Simulation summary

r2SCAN+rVV10 gives MgBeTe₂ (No. 122) (temperature: 100) a lattice thermal conductivity in its best direction at 100 K by the Boltzmann equation in r2SCAN of 56.44 W/(m K), a mean lattice thermal conductivity with one isotope of each element at 100 K by the Boltzmann equation in r2SCAN of 78.80 W/(m K), a share of the heat-carrying phonons' scattering that is by four-phonon collisions at 100 K by the Boltzmann equation in r2SCAN of 2.2 %, a free path beyond which half of the heat is carried at 100 K by the Boltzmann equation in r2SCAN of 676.5 nm, a lattice thermal conductivity along a at 100 K by the Boltzmann equation in r2SCAN of 56.44 W/(m K) and a lattice thermal conductivity along b at 100 K by the Boltzmann equation in r2SCAN of 56.44 W/(m K).